Within r2SCAN+rVV10, the band of the Si-H stretch of SiH bonded to three Si (mixed with the antisymmetric Ge-H stretch of GeH3 bonded to Si; one mode per cell) at the reacting site after the step GeH4(g) → GeH3* + H* (at an adatom and the nearest rest atom (bare Si and bare Si)) on clean Si(111)-2×2 with adatoms (1.5 nm² cell) (remark: the product may have lower forms) is found to have a d_avg of the bonds involved in the stretching mode of 1.494 Å and a longitudinal interatomic force constant (Cartesian IFC) of the bond of 15.9 eV/Å².
Within r2SCAN+rVV10, rock salt GaN with Mg on 37.5% of the cation sites and W on 12.5% of the cation sites (stress-free, one quasi-random Ga24Mg18W6N48 cell) (remark: this method missed its lab check) is found to have a ΔE relative to wurtzite of 170.1 meV per formula unit.
The Cl-Ti pair (Cl_C–Ti_Si) in 4H-SiC (4H polytype, charge -1, spin 1, on the quasi-cubic site of C and the quasi-cubic site of Si, about Cs symmetry, nucleus: Cl with 2 Si at 2.22 Å and 1 Ti at 2.37 Å, part of the defect, 2.37 Å from the atom with the most spin) was studied in HSE06 (remark: the isotropic part lacks core polarization; in a test radical the isotropic part was over 25% off the all-electron value), where its Fermi contact term for ³⁵Cl equals -3.40 MHz and its anisotropic HFCC b for ³⁵Cl (A∥ = a_iso + 2b) equals 0.52 MHz.
SiH3Cl* → SiH3* + Cl* on NbSi2(10-12), Si-terminated, 3.9 N(CH3)2 nm⁻² precoverage (1.53 nm² cell) was studied in RPBE//rev-vdW-DF2 (remark: the layer rearranges into a higher form than its reference, and a lower one may exist; any barrier to entering the layer is left out; only an estimate, as no saddle converged), where its ETS − E(gas-phase reactant) equals 1.25 eV.
Within r2SCAN, an O atom (bonded to 4 In; 3.04 Å from the defect) at an O vacancy (charge +2; the missing O was bonded to 3 In; nearest metals In at 2.3 Å, In at 2.3 Å, In at 2.6 Å, In at 3.0 Å and In at 3.5 Å) in In2O3 in the amorphous phase (remark: not checked against measurements; a learned potential made the glass; includes a lasting rearrangement of the glass; without the cell's charged background, about 0.2 eV higher per unit of positive charge; with the core hole its sign may differ) is found to have an initial-state ΔBE(O 1s) vs. the O mean in the defect-free film of -0.19 eV and a change in the atom's initial-state O 1s binding energy on introducing the defect of -0.03 eV.
Si2H6* → 2 SiH3* on Si-precovered Ru(10-15) (5.9 Si/nm²) (1.35 nm² cell) was studied in harmonic transition-state theory on r2SCAN+rVV10//rev-vdW-DF2 (remark: the same calculation in rev-vdW-DF2 missed its lab check on clean surfaces' barriers), where its log10(k_rev/s⁻¹) at 300 °C, per site at unit coverages equals -5.7 and its log10 of the reactive uptake coefficient per gas-surface collision at T = 300 °C equals 0.0.
diffusive transport of zirconium along the Σ3[1-10](112) symmetric tilt GB in copper (fcc) was studied in RPBE (remark: the same calculation in r2SCAN missed its lab check), where its Em(Zr_Cu–V_Cu) along [1-10] equals 0.64 eV, its Em(Zr_Cu–V_Cu) along [11-1] equals 1.16 eV, its energy barrier for Zr interstitial or interstitialcy migration along [1-10] equals 0.74 eV and its energy barrier for Zr interstitial or interstitialcy migration along [11-1] equals 1.16 eV.
Within RPBE//rev-vdW-DF2, the reaction Al(CH3)2Cl* → Al(CH3)Cl* + CH3* on Al/Sc-terminated Al3Sc(111) precovered with 2.5 acac per nm² (2.03 nm² cell, acac: acetylacetonate) (remark: the barrier may be too high, as the path starts above the reactants' lowest state; it binds differently on the clean surface; the clean surface's cell may differ in width) is found to have an ETS(covered) − ETS(clean), both relative to the gas phase of 0.36 eV.
interstitial H in amorphous InGaZnO4 (cooled at 3 K/ps) (168-atom sample no. 6) was studied in HSE06 (relaxed in HSE06) + transition-state theory with r2SCAN prefactors (remark: a learned potential made the glass; the activation energy is too high, to judge by measurements), where its defect diffusivity at 100 °C in charge state +1, as log10(D in cm²/s) equals -19.3, its defect diffusivity at 200 °C in charge state +1, as log10(D in cm²/s) equals -15.6, its defect diffusivity at 300 °C in charge state +1, as log10(D in cm²/s) equals -13.1 and its defect diffusivity at 400 °C in charge state +1, as log10(D in cm²/s) equals -11.4.
A Ga atom (neighbours O at 1.87, 1.93, 1.94 and 1.95 Å; H at 1.78 Å; nearest metal Ga at 3.02 Å; 1.78 Å from the defect) at an O vacancy holding two H (charge 0; as two H on metals; the missing O was bonded to 2 In, 1 Ga and 1 Zn; nearest metals Zn at 1.7 Å, Ga at 2.0 Å, In at 2.8 Å, In at 2.8 Å and In at 3.2 Å) in amorphous InGaZnO_x (In/Ga/Zn molar ratio 3/2/1) was studied in r2SCAN ΔSCF (remark: not checked against measurements; a learned potential made the glass; includes a lasting rearrangement of the glass), where its Ga 2p core-level binding energy shift relative to the Ga average in the defect-free film equals -0.18 eV.
Within HSE06, the Ge-N pair (Ge_Si–N_O) in α-quartz SiO2 (in its lowest form at each charge) (remark: not checked against measurements) is found to have a shift of the defect formation energy on -1.5% hydrostatic volume change, q = -1, Fermi level pinned at the valence band maximum of 21 meV, a shift of the defect formation energy on +1.5% hydrostatic volume change, q = -1, Fermi level pinned at the valence band maximum of -21 meV, a ΔE_form (-2% biaxial strain, (001) plane, q = -1, EF at VBM) of 60 meV, a ΔE_form (+2% biaxial strain, (001) plane, q = -1, EF at VBM) of -63 meV, a strain-induced shift in formation energy for the lowest-energy defect orientation, uniaxial stress along [100], -1% strain, q = -1, EF = E_VBM of 8 meV and a strain-induced shift in formation energy for the lowest-energy defect orientation, uniaxial stress along [100], +1% strain, q = -1, EF = E_VBM of -34 meV.
Within PBEsol on HSE06 geometries, S on N's site next to a vacancy of Ga in wurtzite GaN [P63mc] (charge +1, spin 3/2, about C3v symmetry, nucleus: N with 3 Ga at 1.93 to 1.94 Å, with the most spin, mean of 3 alike) (remark: the ground state is unsure) is found to have a ¹⁴N isotropic hyperfine coupling constant of 8.43 MHz, an axial part b of the ¹⁴N hyperfine interaction (A∥ = a_iso + 2b) of 10.6 MHz, a ¹⁴N nuclear quadrupole coupling constant of 2.96 MHz and an atomic spin population (Voronoi partitioning) of 0.710 electrons.
yttrium-doped HfO2, antipolar orthorhombic phase (Pbca), 6.25% of cation sites doped, 1.56% of oxygen sites vacant as compensation (clamped to the polar phase's (111) plane at -1% biaxial strain, in its own lowest orientation, one quasi-random Hf30Y2O63 cell) was studied in r2SCAN+rVV10 (remark: not checked against measurements), where its ΔE relative to the polar Pca2_1 film equals -15.7 meV per formula unit.
S bound to the Si vacancy in VSi2 [P6222] (S next to 5 V and 7 Si, including the vacancy's formation, S taken from H2S with release of H2, removed Si referred to the pure element) was studied in r2SCAN (remark: not checked against measurements), where its solution energy without ZPE correction equals 1.02 eV and its dissolution energy including zero-point vibrational energy equals 0.94 eV.
The C-H pair (C_O–H_i) in ZrHfO4 [Pc] (on the O site with 1 Hf + 2 Zr neighbours at a mean 2.11 Å, net spin 0 μB at charge +1 and 1 μB at charge 0) was studied in r2SCAN (remark: a lower electronic state was found; one charge is never the lowest (negative U); such values missed their lab check), where its relaxation energy in charge state +1, from the equilibrium geometry of charge state 0 equals 2.16 eV.
a near-interface Ge dangling bond with three Ge–Si back bonds in the SiO2/unstrained Si0.75Ge0.25(001) system (0.5 Å into the Si0.75Ge0.25 from interface 2, total charge +1, reaction: Ge-H + H on an anion → bare Ge + H2) was studied in HSE06 (remark: one path at one site in one model; may include a change elsewhere in the stack; this method missed its lab check), where its forward reaction barrier equals 0.65 eV, its energy of the transition state relative to the final state equals 0.28 eV and its energy of reaction (final minus initial state) equals 0.38 eV.
Within r2SCAN on r2SCAN+rVV10 geometries, a Mo atom (in ClMoO2; bonded to 2 O and Cl, and to As of the surface) of the adsorbed product of the step MoO2Cl2 → MoO2Cl* + Cl* on clean (110)-oriented InAs surface (coverage 0.64 per nm²) (remark: the product may have lower forms) is found to have a ground-state partial charge on Mo from Bader analysis of 2.11 e.
Within r2SCAN ΔSCF on HSE06 geometries, a Si atom (bonded to 2 O at 1.64 to 1.66 Å, 1 C at 2.00 Å and 1 Si at 2.53 Å; 1.4 Å from the defect's centre; 1.3 Å into the amorphous SiO2 from the interface at the C face (000-1) of 4H-SiC) at an O vacancy (charge 0; 1.5 Å into the amorphous SiO2 from the interface at the C face (000-1) of 4H-SiC) in a stack of nitrided SiO2/4H-SiC (polar faces) (remark: atoms' shifts narrowly missed their lab check; one small model of the interface; the frozen core made Si's shifts 12% too large in test molecules; includes this model's interface dipole) is found to have a Si 2p CLS vs. the mean BE inside defect-free 4H-SiC of 1.54 eV.
Within PBEsol, Ru randomly substituted for W in WC [P-6m2] (2.9 per 100 lattice sites, or 6% of the W sites) is found to have a shortest Ru–Ru distance of 4.03 Å, a closest Ru···W contact of 2.81 Å, a closest Ru···C contact of 2.17 Å, a shortest W–W distance of 2.81 Å, a closest W···C contact of 2.16 Å and a shortest C–C distance of 2.79 Å.
Hf0.5Zr0.5O2 (polar orthorhombic, No. 29) doped with Ca and Ta on 6.25% and 12.5% of the cation sites respectively (stress-free, one quasi-random Hf13Zr13Ta4Ca2O64 cell, uniform polarization reversal with oxygen crossing the cation planes, through Pbcm) was studied in PBEsol (remark: not checked against measurements), where its polarization switching barrier equals 142.6 meV per formula unit, its energy difference between the reversed and initial states at fixed dopant positions equals 3.0 meV per formula unit and its ½ΔP on switching, c-axis component equals 67.9 μC/cm2.
Within HSE06 on r2SCAN geometries, a Ga atom (bonded to 4 O; 3.89 Å from the defect) at an O vacancy (charge +2; the missing O was bonded to 3 Ga; nearest metals Ga at 1.9 Å, Ga at 2.2 Å, Ga at 2.3 Å, Ga at 3.0 Å and Ga at 3.5 Å) in amorphous Ga-Zn oxide (Ga:Zn = 5:1) (remark: such values missed their lab check; a learned potential made the glass; the sign means little, as η is near 1) is found to have a nuclear quadrupole coupling constant C_Q of ⁷¹Ga of 16.9 MHz.
An O atom (bonded to 1 In, 1 Ga and 1 Zn; to 1 In, 2 Ga and 1 Zn without the defect; 3.73 Å from the defect) at an O vacancy holding two H (charge 0; as two H on metals; the missing O was bonded to 2 Ga and 1 Zn; nearest metals Ga at 1.8 Å, Ga at 2.4 Å, Zn at 2.6 Å, Ga at 3.0 Å and Ga at 3.6 Å) in amorphous InGaZnO_x (In/Ga/Zn molar ratio 1/4/1) was studied in r2SCAN (remark: such values missed their lab check; a learned potential made the glass; includes a lasting rearrangement of the glass), where its C_Q(¹⁷O) equals 3.59 MHz and its EFG asymmetry parameter η equals 0.38.
A Ga atom (with a share of the trapped electrons; neighbours O at 1.90, 1.90 and 1.97 Å; nearest metal In at 2.71 Å; 1.44 Å from the defect) at an O vacancy with one H 2.1 Å away (charge -1; as H on metal; the missing O was bonded to 1 In and 2 Ga; the metals nearest to the vacant site are Ga at 1.4 Å, In at 1.7 Å, Ga at 2.5 Å, Ga at 3.4 Å and Ga at 3.4 Å) in amorphous In-Ga oxide (In:Ga = 1:1) was studied in r2SCAN (remark: not checked against measurements; a learned potential made the glass; the structure isn't a minimum in HSE06; metals trap two of the electrons, and in HSE06 such forms are almost never as stable as charge +1; without the cell's charged background, about 0.2 eV higher per unit of positive charge; with the core hole its sign may differ), where its initial-state ΔBE(Ga 1s) vs. the Ga mean in the defect-free film equals 0.04 eV and its change in the atom's initial-state Ga 1s binding energy on introducing the defect equals 0.10 eV.
A Co atom (in C11H10Co2O5; bonded to 5 C and Co, and to W of the surface) of the adsorbed product of the step CCTBA → CO* + C11H10Co2O5* (CCTBA dissociates at its Co-C bond) on uncovered (110) face of tungsten (coverage 0.88 per nm²) was studied in r2SCAN+rVV10 (remark: the product may have lower forms), where its min. Co-C bond distance equals 1.75 Å, its distance from Co to its farthest bonded C neighbor equals 2.24 Å, its Co-Co bond distance equals 2.52 Å, its r(Co_ads–W_surf) equals 2.69 Å and its height above the topmost non-hydrogen atom of the adsorbate-free surface equals 2.3 Å.